Computed values

| crystal | system | functional | remark | Bader charge of the S atom (in the top atomic layer, without that site's H) [e] |
|---|---|---|---|---|
| C(110):H diamond | neutral S atom on C's site, 1.07 nm² surface cell | r2SCAN+rVV10 | a carrier lies partly on the slab's underside; includes a rearrangement of the surface; the reference's carrier lies at the surface, so it depends on that one's depth | 0.00 |